Computed values

hexagonal LiO (space group P63/mmc, hexagonal) by PBEsol → static dielectric constant 9.0
YLuSi2O7 (space group C2, monoclinic), at 1.5 GPa by PBEsol → static dielectric constant 9.0